Calculated properties

BaHf4O9 in Pmmn
functional: GW (G0W0 from PBE)
calculated bandgap energy: 5.83 eV